Calculated properties

According to PBEsol, NbNi₂Te₂Se in P2₁/m (remark: doubtful: it includes the strain energy of another functional's geometry) has a formation enthalpy of -0.36 eV atom⁻¹. According to HSE06, a (110)-oriented AgTeF₆ surface in Fm-3m (t_film = 9.1 Å) has a theoretical band gap of 0.00 eV.